{"formula": "cubic Zn2Ge3O8", "sg": "P4332, cubic", "xc": "an optimally tuned hybrid (PBE-based)", "tuned percentage of short-range HF exchange [%]": 27.3, "position variance ⟨r²⟩ − ⟨r⟩² of the tuning Wannier function [Å²]": 0.87}
{"formula": "orthorhombic Al5Co6Mn", "sg": "Cmmm, orthorhombic", "xc": "r2SCAN", "site magnetic moment (max.) [Bohr magnetons]": 3.19, "saturation magnetization [T]": 0.00, "modulus of the electron spin polarization P(E_F) [%]": 0.00, "energy by which FM order is favored over the best competing order [meV per magnetic atom]": -11}
{"formula": "Cu2InBSe4", "sg": "I-4", "xc": "r2SCAN+rVV10", "crystallographic density D_x [g/cm³]": 5.81, "decomposition energy ΔE_d (compound minus competing phases) [meV/atom]": 45, "cohesive energy (E_coh) [eV per atom]": 3.83}
{"formula": "triclinic SnGa8Cd7P8S8", "sg": "P1, triclinic", "xc": "DD-r2SCANH with spin-orbit coupling", "theoretical E_gap [eV]": 1.58}